Computed values

formula	symmetry	method	hole eff. mass (ab plane) [m_0]
CsNdF$_{4}$	P4/mmm, tetragonal	DFT-r2SCAN	2.6